formula	case	method	remark	zero-point correction to the co-adsorption energy of both molecules before reaction [eV]
α-quartz SiO2(0001) with 9.7 Q2 silanols (OH groups) per nm²	etch step (*O)2SiF(OH) + HF(g) + NH3(g) → (*O)SiF2(OH) + *OH + NH3(g) (HF breaking the Si-O back bond, with NH3 as the proton's relay), 1.44 nm² slab cell	r²SCAN+rVV10	a proton is already shared or passed in the adsorbed state	0.23